Calculated properties

According to DFT (r2SCAN), germanium diffusion along the Σ5 (210)[001] symmetric tilt grain boundary in fcc copper (remark: this method missed its lab check) has an energy penalty for substitutional occupancy by Ge relative to its most stable state there of 0.00 eV, an energy of the Ge–vacancy pair on the Cu lattice sites above the Ge ground-state configuration there of 0.43 eV and an excess energy of interstitial or interstitialcy Ge over the most favorable Ge state there of 0.28 eV.